Calculations on Ni6In2Sn3Sb (space group Pmm2) with DFT-LDA yield a calculated band gap of 0.00 eV.
With GGA-PBEsol, we obtain for neutral antisite yttrium on the gallium sublattice (Y_Ga) in YRuGa (space group P-6m2, no. 187) (36-atom supercell, elemental reference states) a formation energy E_f of 1.13 eV.
With r²SCAN, we obtain for substitutional nickel on the copper site (Ni_Cu) in Ba2Cu2SSe2 (space group C2/m, no. 12) (1 of 8 replaced) a M_tot per cell of 1 μB and a highest spin moment of any atom of 0.883 μB.
Calculations on Sc2CrC2(001) surface (space group C2/m, no. 12) (16.5 Å slab) with HSE03 yield a work function of 3.19 eV.